Calculated properties

Crystal  Symmetry  Case  Theory  Remark  Work function [eV]
Ti3RuZn2  -  (101) film, about 9 Å thick ({310} on the underlying cubic axes), with Hf for the outermost Ti  r2SCAN meta-GGA  doubtful  3.74
TiNbSb (titanium niobium antimonide)  I4mm, tetragonal  (100) face, 7.0 Å thick film  GGA-PBEsol  -  3.85
CoPtCu2  P4mm  (110) surface, 3.8 Å film  r2SCAN meta-GGA  -  5.00
Sc5GaTe4 (scandium gallium telluride)  I4/m, tetragonal  (100) face, 9.1 Å thick film  DFT-LDA  doubtful  3.42
Cu-Al compound Cu3Al  P3m1, trigonal  (11-20) face, 6.6 Å thick film  HSE06 hybrid DFT  -  4.30
La-Rh-Pt-Al compound LaRhPtAl2  P4/nmm, tetragonal  (100) face, 8.7 Å thick film  GGA-PBEsol  -  3.88
La-Ti-Rh compound LaTi2Rh2  I4/mmm, tetragonal  (100) face, 6.4 Å thick film  r2SCAN meta-GGA  -  3.63
Ag3O4  -  (010) film, about 9 Å thick  GGA-PBEsol  -  6.14
Ti-Co-Ga compound TiCoGa2  -  (001) thin film, approximately 9 Å thick, indexed in the unit cell of the ordered structure  r2SCAN meta-GGA  -  4.36
Y3NiIn2Ga3  P-62m  (10-10) surface, 12.3 Å film  BEEF-vdW  -  3.69
Ca-Y-Ir-Ga compound CaYIr2Ga  Imm2, orthorhombic  (010) face, 8.6 Å thick film  HSE06 hybrid DFT  doubtful  3.38
MoAs2 (molybdenum arsenide)  C2/m, monoclinic  (010) face, 8.2 Å thick film  GAM  -  4.40
BaSr2Ga2Si2 (barium strontium gallium silicide)  -  (010) thin film, approximately 12 Å thick, indexed in the ordered unit cell, with La on the outermost Ba sites  r2SCAN meta-GGA  -  3.57
PdTaF6 (palladium tantalum fluoride)  C2/m, monoclinic  2D sheet, 1-layer  HSE06+D3(BJ)  -  6.03
Ta5Mo4Ni  P4/mmm  (101) surface, 9.4 Å film  r2SCAN+rVV10  -  3.67
ordered Ba0.5Sr0.5  -  (001) thin film, film thickness ~10 Å  HSE06 hybrid DFT  doubtful: this k-mesh is coarse for a metal  2.35
VPdS2 (vanadium palladium sulfide)  P-6m2, hexagonal  (11-20) face, 9.2 Å thick film  HSE06 hybrid DFT  -  4.73
Au7Ag2In2  C2/m  (110) surface, 12.4 Å film  BLYP  doubtful: the cells may differ in a second way, such as a distortion that only some of them made, so their differences needn't come from the stated change  4.05
Sc-Zr-Ga compound ScZrGa4  Imm2, orthorhombic  (010) face, 9.8 Å thick film  r2SCAN+SOC  -  4.31
Mg-Sc-Fe compound MgSc3Fe2  P4/mmm, tetragonal  (110) face, 11.0 Å thick film  HSE06 hybrid DFT  doubtful  3.41
La-Au-Ag compound La2Au4Ag3  Fmmm, orthorhombic  (001) face, 7.2 Å thick film  r2SCAN meta-GGA  doubtful  3.70
Ta-Rh compound TaRh2  Cmcm, orthorhombic  (001) face, 9.7 Å thick film  GGA-PBEsol  -  4.73
Au-Ni-Sn compound Au2Ni3Sn2  R-3m, rhombohedral  (0001) face, 13.5 Å thick film  HSE12s  doubtful  4.65
Co-Zn-Ga compound Co2Zn2Ga  P4/mbm, tetragonal  (100) face, 8.8 Å thick film  HSE06 hybrid DFT  doubtful  3.99